| crystal | symmetry | case | theory | result |
|---|---|---|---|---|
| rhombohedral VCO3 | R-3c, #167 | - | PBE | calculated density 3.74 g/cc; energy above the convex hull of competing phases 308 meV per atom; atomization energy per atom 6.04 eV/atom |
| LaICl | C2/m | - | r²SCAN | calculated density 4.41 g/cc; energy above the convex hull of competing phases 43 meV per atom; atomization energy per atom 4.20 eV/atom |
| tetragonal ZrCuGe2 | P4/nmm, #129 | - | r2SCAN+rVV10 | calculated density 7.63 g/cc; energy above the convex hull of competing phases -14 meV per atom; atomization energy per atom 5.09 eV/atom; total density of states (TDOS) at EF 0.40 per eV per atom |
| rhombohedral Li7LaGe2 | R-3m, #166 | no spin | r2SCAN+rVV10 | calculated density 2.82 g/cc; atomization energy per atom 2.74 eV/atom; total density of states (TDOS) at EF 0.303 per eV per atom |
| post-perovskite CaPtO3 | - | - | r2SCAN+rVV10 | calculated density 8.32 g/cc; energy above the convex hull of competing phases -44 meV per atom; atomization energy per atom 5.23 eV/atom |
| UCoP2 | P4/nmm | - | r²SCAN | calculated density 9.26 g/cc; energy above the convex hull of competing phases 75 meV per atom; atomization energy per atom 5.12 eV/atom; total density of states (TDOS) at EF 0.60 per eV per atom |
| cubic Rb2HfF6 | Fm-3m, #225 | - | r²SCAN | calculated density 4.52 g/cc; atomization energy per atom 5.11 eV/atom |
| rhombohedral KBiF6 | R-3, #148 | no spin | r²SCAN | calculated density 3.96 g/cc; atomization energy per atom 3.42 eV/atom |